DFT-r2SCAN run on NbB2 [#191], migration of the oxygen interstitial, at the highest saddle for diffusion in three dimensions, O next to 2 B and 3 Nb (remark: the real crystal is probably full of vacancies, unlike this ideal one) finished: minimum O-B distance = 1.82 angstrom, minimum O-Nb distance = 2.04 angstrom, distance from O to the nearest ideal B lattice site = 1.67 angstrom, O jump distance = 1.05 angstrom